DFT results

| Compound | Space group | Case | Method | Remark | Result |
|---|---|---|---|---|---|
| wurtzite AlAs | - | - | PBEsol | doubtful | average nearest-neighbour interatomic distance 2.459 Å |
| LiMg | P-6m2 | 1 + 1 superlattice | PBEsol | doubtful | average nearest-neighbour interatomic distance 3.089 Å; Li–neighbour distance averaged over the 12 closest atoms 3.095 Å |